Q: What does PET-MAD-S 1.6 (machine-learned potential) give for orthorhombic Ag3InSn2 intermetallic (Cmcm)?
A: The shear modulus (Hill average) is 16.46 GPa, the Young's modulus (Hill average) is 44.92 GPa, the Poisson's ratio (Hill average) is 0.364, the longitudinal speed of sound in a polycrystal is 3.041 km/s, the transverse speed of sound in a polycrystal is 1.404 km/s and the elastic Debye temperature is 167.0 K.

Q: What does SevenNet-l3i5 (machine-learned potential) give for orthorhombic Li6Be3SiGe2 (Imm2)?
A: The shear modulus (Hill average) is 30.22 GPa, the Young's modulus (Hill average) is 79.30 GPa, the highest zone-centre vibration of the computed cell is 464.1 cm⁻¹, the energy of mixing from Li2BeSi and Li2BeGe in the F-43m structure is -3.538 meV/atom, the Poisson's ratio (Hill average) is 0.312 and the longitudinal speed of sound in a polycrystal is 6.403 km/s.

Q: What does PET-OMat-S (machine-learned potential) give for RuFeAl2 (Fm-3m)?
A: The shear modulus (Hill average) is 71.64 GPa, the Young's modulus (Hill average) is 190.5 GPa, the elastic constant C11 is 234.8 GPa, the elastic constant C12 is 161.6 GPa, the elastic constant C44 is 112.0 GPa and the Poisson's ratio (Hill average) is 0.329.

Q: What does PET-OMat-S (machine-learned potential) give for orthorhombic ruthenium iron silicide (RuFeSi) (Cmcm)?
A: The shear modulus (Hill average) is 71.90 GPa, the Young's modulus (Hill average) is 190.5 GPa and the Poisson's ratio (Hill average) is 0.325.

Q: What does EAM (force field) give for orthorhombic NiAu5Cu6 intermetallic (Cmmm)?
A: The shear modulus (Hill average) is 31.30 GPa, the Young's modulus (Hill average) is 86.36 GPa, the Poisson's ratio (Hill average) is 0.379, the longitudinal speed of sound in a polycrystal is 3.380 km/s, the transverse speed of sound in a polycrystal is 1.490 km/s and the elastic Debye temperature is 207.8 K.

Task: estimate the PBEsol result for rhombohedral scandium sesquitelluride (R-3).
Answer: shear modulus (Hill average) 25.99 GPa, Young's modulus (Hill average) 63.45 GPa, elastic constant C11 68.67 GPa, elastic constant C12 19.84 GPa, elastic constant C13 24.11 GPa and elastic constant C33 67.59 GPa

Task: estimate the SevenNet-0 (machine-learned potential) result for hexagonal Mg6Y6PdPtAg2Al2 (P-6).
Answer: shear modulus (Hill average) 13.97 GPa, Young's modulus (Hill average) 38.47 GPa, elastic constant C11 80.59 GPa, elastic constant C12 48.75 GPa, elastic constant C13 46.49 GPa and elastic constant C33 49.41 GPa

Q: What does PET-OMat-S (machine-learned potential) give for tetragonal strontium telluride (SrTe3) (P-421m)?
A: The shear modulus (Hill average) is 15.89 GPa, the Young's modulus (Hill average) is 41.16 GPa, the elastic constant C11 is 44.88 GPa, the elastic constant C12 is 33.13 GPa, the elastic constant C13 is 21.17 GPa and the elastic constant C33 is 61.14 GPa.